With LDA, we obtain for neutral antisite tellurium on the sulfur sublattice (Te_S) (next to 2 Bi and 4 Sc) in a sheet of ScBiSSeTe (20-atom supercell) (remark: doubtful) an electron affinity of 5.2 eV.